Computed values

At the r²SCAN+rVV10//rev-vdW-DF2 level, the reaction NiCp2* → Ni(Cp)* + (Cp)* on Ni/Si-terminated NiSi(111) precovered with 7.8 Ni per nm² (1.54 nm² cell) (remark: the same calculation in rev-vdW-DF2 missed its lab check on clean surfaces' barriers) shows an energy of the activated complex relative to the reactant in the gas phase of -3.29 eV.

According to HSE06 on r²SCAN geometries, an O atom (bonded to 2 In and 2 Zn; 3.03 Å from the defect) at an O vacancy with one H 3.6 Å away (charge -1; as H on metal; the missing O was bonded to 1 In and 3 Zn; the metals nearest to the vacant site are In at 2.0 Å, Zn at 2.1 Å, In at 2.4 Å, In at 2.6 Å and Zn at 3.1 Å) in amorphous In-Zn oxide (In:Zn = 1:1) (remark: such values missed their lab check; a learned potential made the glass; it may ionize in a larger cell; metals trap two of the electrons, and in HSE06 such forms are almost never as stable as charge +1) has a C_Q(¹⁷O) of -2.67 MHz.

At the DFT (r2SCAN) level, a Si dangling bond (backed by two Si and one O) near the interface of Al2O3 on Si(001) (0.6 Å into the Si from interface 2, the lower (001) face of Si against Al2O3, total charge 0, reaction: Si• + HCl → Si-Cl + H) (remark: one path at one site in one model; the released atom ends up bonded, not free; an end point may not be fully relaxed; more than one step, with one saddle converged; the path dips below its start; the path dips below its end; only H's modes are counted; not checked against measurements) shows a change in forward barrier height due to zero-point energy, for hydrogen of -0.034 eV, a zero-point energy of the transition state minus that of the reactant state, with deuterium of -0.024 eV, a ΔE_ZPE,rev (H) of -0.022 eV, a ZPVE correction to the reverse reaction barrier with D of -0.016 eV, a ΔZPE of reaction for H of -0.012 eV and a reaction-energy shift from zero-point motion for ²H of -0.009 eV.

According to B3LYP-D4/C-PCM with no outer waters, WO2(C6H4O2)2²⁻ (aq) (distorted octahedral, singlet, ligand bound by 4 phenolic O; ligand, in any protonation state: catecholate) has an E_ZPE of 472.4 kJ mol⁻¹ and a coordination number of tungsten of 6.